DFT results

| Compound | Symmetry | Case | Method | Remark | Result |
|---|---|---|---|---|---|
| HfSnTeS3 | - | nanosheet | DFT (LDA) | doubtful | WF 5.88 eV |
| LiAlO2 | I-42d | I-4 order | DFT (r2SCAN) | - | relative energy E_rel (reference: I-42d ordering) 0.000 meV per atom |
| IrRuO3 | Pm-3m | - | DFT-PBEsol | - | calculated band gap 0.00 eV |
| Li3MgPt4Zn4 | Cm | - | hybrid DFT (HSE06) | - | ΔHf -0.65 eV/atom |